| formula | symmetry | system | theory | remark | work function φ [eV] |
|---|---|---|---|---|---|
| FeCo4Ni4 | I4/mmm | (001) surface, 6.9 Å film | HSE06 hybrid DFT | doubtful: the run may have ended in a false, metastable or unconverged electronic or spin state | 4.24 |
| V5W4Ru | - | slab model of the (101) surface, ~9 Å slab cut parallel to {510} of the cubic parent structure, with Cr occupying the outermost V sites | DFT-LDA | - | 3.80 |
| (100) tetragonal MgPt5Pd2 surface | I4/mmm | 9.7 Å thick film | r2SCAN+SOC | - | 5.12 |
| (0001) hexagonal VPd3 surface | P63/mmc | 4.4 Å thick film | r2SCAN meta-GGA | - | 4.84 |
| Ta2WCo9 | - | (0001) film, about 12 Å thick ({111} on the underlying cubic axes), with Ir for the outermost Co | OFR2 | - | 5.11 |
| (100) tetragonal SrPd2Ge2 surface | I4/mmm | 8.7 Å thick film | r2SCAN+rVV10 | - | 3.93 |
| monoclinic Mo2ReS5Te | Cm | two-dimensional (2D) nanosheet, 2-layer stack | HSE06+D3(BJ) | doubtful | 4.77 |
| (001) orthorhombic Ti5VGa6 surface | Immm | 17.5 Å thick film | r2SCAN+D3(BJ)-ATM | - | 4.08 |
| Pd2SnSe3 | P-3m1 | (0001) surface, 10.0 Å film | r2SCAN+SOC | - | 4.78 |
| (010) monoclinic Ti3MoC4 surface | C2/m | 7.6 Å thick film | r2SCAN+D3(BJ) | - | 3.89 |
| (110) tetragonal MgNiN surface | P4/mmm | 6.6 Å thick film | HSE06 hybrid DFT | doubtful | 4.02 |
| IrAuSn4 | - | slab model of the (101) surface, ~11 Å slab cut parallel to {111} of the cubic parent structure, with In occupying the outermost Sn sites | DFT (PBEsol) | - | 4.21 |
| (11-20) hexagonal ZrAuGa surface | P63mc | 4.4 Å thick film | DFT (PBEsol) | - | 4.55 |
| Ca3AgIn2 | P4/mmm | (110) surface, 13.1 Å film | HSE06 hybrid DFT | - | 3.23 |
| (010) monoclinic Ba6PtAs2 surface | C2/m | 9.2 Å thick film | HSE06 hybrid DFT | - | 2.17 |
| (100) orthorhombic NbRuAu surface | Cmcm | 6.1 Å thick film | r2SCAN meta-GGA | - | 4.24 |
| Sr5Si4 | - | slab model of the (010) surface, around 7 Å in thickness | HSE06 hybrid DFT | doubtful: this k-mesh is coarse for a metal | 3.19 |
| monoclinic V2MoTe6 | C2/m | two-dimensional (2D) nanosheet, 1 monolayer | optB88-vdW | - | 4.89 |
| MgYAuCu | - | slab model of the (110) surface, approximately 7 Å thick, with Ag on the outermost Au sites | SCAN+rVV10 | doubtful | 3.54 |
| (110) cubic PtGaGe surface | F-43m | 4.2 Å thick film | DFT (PBEsol) | doubtful | 4.67 |
| (110) tetragonal Zr4RuRh surface | P4/mmm | 6.9 Å thick film | HSE06 hybrid DFT | - | 3.76 |
| Pt2NiCu9 | P-3m1 | (0001) surface, 18.8 Å film | r2SCAN meta-GGA | - | 4.98 |
| (100) tetragonal AgIn5Sb surface | I4mm | 8.2 Å thick film | DFT-LDA | doubtful: the cells may differ in a second way, such as a distortion that only some of them made, so their differences needn't come from the stated change | 4.13 |
| HfZr2Rh3 | - | slab model of the (001) surface, ca. 15 Å thick, in the ordered crystal's own setting, outermost Rh sites occupied by Ni | DFT (PBEsol) | - | 3.53 |